Computed values

Calculations on Cu₈C [Fm3̄m, cubic] with r2SCAN meta-GGA yield an enthalpy of formation of 0.3 eV atom⁻¹.
Calculations on CeCs₂O₃ [Cmc2₁, orthorhombic] with r2SCAN meta-GGA yield an enthalpy of formation of -2.5 eV atom⁻¹.